DFT results

## argutite (germanium dioxide), Crᵢ diffusion, path: the lowest for long-range travel along one line, charge +3
PBEsol results
remark: a rival form or path lies close; the supercell may bias an open shell's anisotropy; not checked against measurements
rate of change of the diffusion barrier with equibiaxial tensile strain in the (001) plane: 85 meV/%
minimum strain derivative of the migration barrier over orientations, uniaxial stress along [100] (tensile strain positive): -105 meV/%
largest (most positive) strain coefficient of the migration energy among orientations, under uniaxial tension along [100]: 148 meV/%

## rhombohedral lanthanum aluminate (R3̄c, No. 167), Feᵢ diffusion, path: the lowest for long-range travel along one line, charge +3
HSE06 results
remark: rough, as the host's stress is far from linear; a rival form or path lies close; the supercell may bias an open shell's anisotropy; not checked against measurements
rate of change of the diffusion barrier with equibiaxial tensile strain in the (001) plane: -228 meV/%
minimum strain derivative of the migration barrier over orientations, uniaxial stress along [100] (tensile strain positive): -312 meV/%
largest (most positive) strain coefficient of the migration energy among orientations, under uniaxial tension along [100]: 146 meV/%

## cubic Y2O3 (Ia-3), V migration by the interstitial mechanism, path: the lowest for long-range travel, charge +2
r2SCAN results
remark: the supercell may bias an open shell's anisotropy; not checked against measurements
strain derivative of the migration barrier for biaxial strain in the (001) plane (tensile positive), minimum over orientations: -76 meV/%
biaxial strain sensitivity of the activation energy for migration, (001) plane, tension positive, signed maximum over orientations: -9 meV/%
minimum strain derivative of the migration barrier over orientations, uniaxial stress along [110] (tensile strain positive): -82 meV/%
largest (most positive) strain coefficient of the migration energy among orientations, under uniaxial tension along [110]: 57 meV/%